Computed values

ZrHfScLiS6 in C2, monoclinic, V_S^× by r2SCAN+rVV10 → change of the net moment by a vacancy 0.00 μB